Simulation summary

We ran PBEsol on KSnO3 (P4mm) and found that its E_form is -1.27 eV atom⁻¹. When Hf2TaNbWC5 (Cm) is calculated with r2SCAN, the DOS within ~0.4 eV of E_F is 0.295 states/eV per atom and the alloy formation enthalpy from the C2/m parent compounds Hf2TaNb2C5 and Hf2TaW2C5 is -1.835 meV atom⁻¹.